* TaSi2 (space group P6222), interstitial S, S takes a site of Si and pushes that atom out, under 1 bar of S2, if no compound forms: r2SCAN+rVV10 on rescaled r2SCAN geometries (remark: not checked against measurements) log10 of the sulfur solubility (atoms per host atom) at 100 °C -65.5, log10 of the sulfur solubility (atoms per host atom) at 400 °C -38.4, log10 of the sulfur solubility (atoms per host atom) at 800 °C -25.8
* TiSi (space group Pnma), interstitial S, under 1 bar of S2, if no compound forms: r2SCAN+rVV10 on rescaled r2SCAN geometries (remark: not checked against measurements) log10 of the sulfur solubility (atoms per host atom) at 100 °C -36.3, log10 of the sulfur solubility (atoms per host atom) at 400 °C -22.5, log10 of the sulfur solubility (atoms per host atom) at 800 °C -16.1
* zirconium nitride (ZrN) (space group Fm-3m), S at an interstitial site, S kicks out one N and occupies its site, S2 partial pressure of 1 bar, neglecting compound formation: RPBE on rescaled r2SCAN geometries (remark: not checked against measurements; the lowest interstitial has a host atom off its site, which may take a high barrier to reach; in the undisturbed crystal it would dissolve less, bind to vacancies much more strongly and perhaps move faster; the small cell strains the interstitial, raising its energy) log10 of the sulfur solubility (atoms per host atom) at 100 °C -67.2, log10 of the sulfur solubility (atoms per host atom) at 400 °C -39.1, log10 of the sulfur solubility (atoms per host atom) at 800 °C -26.1
* ScAl (space group Pm-3m), interstitial S, under 1 bar of S2, if no compound forms: r2SCAN+rVV10 on rescaled r2SCAN geometries (remark: not checked against measurements; beyond the dilute limit, so only a formal value) log10 of the sulfur solubility (atoms per host atom) at 100 °C 11.1, log10 of the sulfur solubility (atoms per host atom) at 400 °C 3.9, log10 of the sulfur solubility (atoms per host atom) at 800 °C 0.7
* tungsten mononitride (WN) (space group Pm-3m), S at an interstitial site, S kicks out one N and occupies its site, S2 partial pressure of 1 bar, neglecting compound formation: PBEsol on rescaled r2SCAN geometries (remark: not checked against measurements; the lowest interstitial has a host atom off its site, which may take a high barrier to reach; in the undisturbed crystal it would dissolve less, bind to vacancies more strongly and perhaps move faster) log10 of the sulfur solubility (atoms per host atom) at 100 °C -32.6, log10 of the sulfur solubility (atoms per host atom) at 400 °C -20.2, log10 of the sulfur solubility (atoms per host atom) at 800 °C -14.4
* Mo2C (space group Pbcn), interstitial S, S takes a site of C and pushes that atom out, under 1 bar each of H2S and H2, if no compound forms: r²SCAN (remark: not checked against measurements; the lowest interstitial has a host atom off its site, which may take a high barrier to reach; in the undisturbed crystal it would dissolve less, bind to vacancies more strongly and perhaps move faster) log10 of the sulfur solubility (atoms per host atom) at 100 °C -45.6, log10 of the sulfur solubility (atoms per host atom) at 400 °C -26.5, log10 of the sulfur solubility (atoms per host atom) at 800 °C -17.5
* platinum (Pt) (space group Fm-3m), S trapped at a vacancy, equilibrium vacancies, 1 bar S2, compound formation excluded: PBEsol on rescaled r2SCAN geometries (remark: not checked against measurements; run without spin, though r2SCAN would give the crystal moments) log10 of the sulfur solubility (atoms per host atom) at 100 °C -7.8, log10 of the sulfur solubility (atoms per host atom) at 400 °C -6.0, log10 of the sulfur solubility (atoms per host atom) at 800 °C -5.1
* Ta (space group P42/mnm), S trapped at a vacancy, the lowest of the inequivalent Ta sites, vacancies in equilibrium, under 1 bar each of H2S and H2, if no compound forms: RPBE on rescaled r2SCAN geometries (remark: not checked against measurements) log10 of the sulfur solubility (atoms per host atom) at 100 °C -2.9, log10 of the sulfur solubility (atoms per host atom) at 400 °C -3.0, log10 of the sulfur solubility (atoms per host atom) at 800 °C -2.9